When one impact of a neutral 6.8 eV Xe atom on bare Pt(111) (incident at 30° from the normal, on a line that passes 1.24 Å from Pt at the top and 1.32 Å from Pt at the top, slab at 0 K) is calculated with r²SCAN molecular dynamics (remark: one trajectory, not a mean), the Xe projectile depth at deepest penetration (from the topmost host atom, positive downward) is -1.95 Å, the closest-approach distance r_min of the projectile to any platinum atom is 2.11 Å and the maximum E_recoil over all Pt atoms of the slab is 2.19 eV.